When the (100) surface of Pb3O4 (Pbam) (10.2 Å film) is calculated with DFT (PBEsol), the calculated E<sub>g</sub> (direct) is 1.506 eV.
When a neutral vacancy on the Ru sublattice in tetragonal Zn<sub>2</sub>CuRu (P4/mmm) (32-atom supercell, referenced to the pure elements) is calculated with vdW-DF-cx (remark: doubtful: it includes the strain energy of another functional's geometry), the ΔE<sub>f</sub> is 1.13 eV.
We ran HLE16 on orthorhombic SnAg<sub>2</sub>Se<sub>3</sub> (Cmc2<sub>1</sub>) and found that its calculated E<sub>g</sub> (direct) is 0.755 eV.
We ran DFT (r2SCAN) on S replacing F in cubic perovskite cesium strontium fluoride (1 out of 21) and found that its energy of substitution is 5.44 eV.
We ran r2SCAN+rVV10+SOC on the (11-20) surface of HfTi3As2P2 (P3m1) (8.9 Å film) and found that its DOS within ~0.2 eV of E<sub>F</sub> is 0.570 states/eV per atom.
When C replacing N in orthorhombic AlGaNP (Pmc2<sub>1</sub>) (1 out of 8) is calculated with MACE-MPA-0 (machine-learned potential), the energy of substitution is 2.38 eV.
We ran AM05 on tetragonal Cu<sub>3</sub>MnSr<sub>2</sub>As<sub>4</sub> (P-4m2) (remark: not the ground state; doubtful: it includes the strain energy of another functional's geometry) and found that its E<sub>form</sub> is -0.50 eV atom⁻¹.
We ran PET-MAD-S 1.6 (machine-learned potential) on hexagonal GaTi<sub>4</sub>C<sub>2</sub>Se (P-6m2) and found that its Voigt–Reuss–Hill shear modulus is 112.2 GPa, its E<sub>VRH</sub> is 265.6 GPa, its elastic modulus C<sub>11</sub> is 273.8 GPa, its elastic modulus C<sub>12</sub> is 66.31 GPa, its elastic modulus C<sub>13</sub> is 73.70 GPa and its elastic modulus C<sub>33</sub> is 285.4 GPa.
When Bi replacing Cd (site 3 of 3) in monoclinic Cd<sub>5</sub>MgTe<sub>6</sub> (P2) (1 out of 10) is calculated with mBEEF (remark: doubtful), the net spin magnetic moment per cell is 0.248 μ_B and the largest on-site spin moment is 0.064 μ_B.
When tetragonal Cu<sub>2</sub>Pt(110) (I4<sub>1</sub>/amd) (7.8 Å thin film) is calculated with DFT (PBEsol), the calculated bandgap energy is 0.00 eV.
When tetragonal CuAg<sub>4</sub>La<sub>5</sub>(101) (P4/mmm) (10.8 Å thin film) is calculated with vdW-DF-cx, the calculated bandgap energy is 0.00 eV.
When the (110) facet of triclinic lithium cadmium borate (LiCdBO<sub>3</sub>) (P-1) (4.4 Å thin film) is calculated with hybrid DFT (HSE06), the calculated E<sub>g</sub> (direct) is 4.062 eV.
When tetragonal Mo<sub>4</sub>W<sub>5</sub>Ta(110) (P4/mmm) (8.9 Å thin film) is calculated with BEEF-vdW, the DOS within ~0.2 eV of E<sub>F</sub> is 0.814 states/eV per atom.
We ran DFT (r2SCAN) on Se replacing Te (site 4 of 5) in rhombohedral ZnHg<sub>3</sub>CdTe<sub>5</sub> (R3m) (1 out of 20) and found that its a is 4.566 Å, its lattice constant c is 56.05 Å, its doped-site bond distance d<sub>avg</sub>, averaged over the 4 nearest neighbours is 2.632 Å and its change in average atomic volume is -0.930 %.
When a neutral vacancy on the Pd sublattice (4-fold site) in tetragonal AgPd<sub>3</sub>La<sub>2</sub>P<sub>4</sub> (P-4m2) (40-atom supercell, referenced to the pure elements) is calculated with DFT (PBEsol), the ΔE<sub>f</sub> is 1.46 eV.
We ran DFT (r2SCAN) on hexagonal Mo<sub>2</sub>VTiN<sub>4</sub>(11-20) (P-6m2) (4.2 Å thin film) and found that its mean NN distance is 1.987 Å, its distance between the top and bottom atomic planes of the slab is 2.789 Å and its min. internuclear distance is 1.895 Å.
When a neutral vacancy on the Mg sublattice (site 1 of 3) in monoclinic Zn<sub>3</sub>Cd<sub>2</sub>Mg<sub>3</sub>S<sub>8</sub> (Pm) (32 atoms/cell) is calculated with DFT (r2SCAN), the calculated max. energy gap near E<sub>F</sub> is 1.919 eV and the calculated HOMO-LUMO gap is 0.000 eV.
When the (101) surface of Ca3Mg4 (I4/mmm) (3.7 Å film) is calculated with WC, the work function Φ is 2.14 eV.
We ran optB88-vdW on the (100) surface of Pb3CdS4 (Imm2) (8.1 Å film) and found that its IP is 4.92 eV.
We ran DFT (r2SCAN) on neutral In on the Ca site in tetragonal In<sub>5</sub>PdCa (P4/mmm) (28 atoms/cell) and found that its average outward breathing displacement of the defect's nearest neighbours is -0.016 Å and its maximum host-atom displacement Δr<sub>max</sub> is 0.093 Å.
When CdHgSeTe (P3m1) is calculated with DFT (r2SCAN), the calculated HOMO-LUMO gap is 0.000 eV.
When a neutral vacancy on the Al sublattice (next to 6 Al and 6 Cu) in rhombohedral Al<sub>3</sub>Cu<sub>2</sub>Ag<sub>2</sub> (R3m) (28 atoms/cell) is calculated with DFT (r2SCAN), the DOS within ~0.4 eV of E<sub>F</sub> is 0.291 states/eV per atom.
When the (001) facet of barite (barium sulfate) (10.7 Å thin film) is calculated with DFT (r2SCAN), the EA is 0.81 eV.
When Si replacing S in tetragonal CZTS (Cu<sub>2</sub>ZnSnS<sub>4</sub>) (I-4) (1 out of 16) is calculated with DFT (PBEsol), the calculated HOMO-LUMO gap is 0.000 eV.